{"formula": "initially bare Si(100), with buckled dimers (p(2×2)), after adsorbing 6.8 HCl per nm²", "case": "removal of one surface atom as SiCl3(g), 1.18 nm² cell", "xc": "rev-vdW-DF2//r2SCAN+rVV10", "remark": "not checked against measurements; a rebuilt layer, which a real surface needn't reach; an upper bound", "E_removal (easiest site found, any ligands from the surface) [eV]": 3.12}